First-principles data

Formula  Method  N–N distance at the transition state (breaking bond) [Å]  Rigid-slab imaginary frequency at the first-order saddle point, given as a positive number [1/cm]  net charge on the adsorbate at the saddle point (Bader partitioning) [e]  ZPE difference between transition state and initial state [eV]
NHNH(a) → 2 NH(a) over Mo(321)  rev-vdW-DF2  1.77  537  -1.20  -0.07